Calculated properties

We ran r2SCAN on an O atom (bonded to 3 In and 1 Zn; 3.41 Å from the defect) at an O vacancy (charge 0; the missing O was bonded to 1 In, 1 Ga and 1 Zn; nearest metals Ga at 1.4 Å, Zn at 1.8 Å, In at 2.2 Å, Zn at 3.0 Å and In at 3.5 Å) in InGaZnO4 (amorphous, low density, 5.24 g/cm³) (remark: such values missed their lab check; a learned potential made the glass) and found that its C_Q(¹⁷O) is 3.63 MHz and its EFG asymmetry parameter η is 0.45.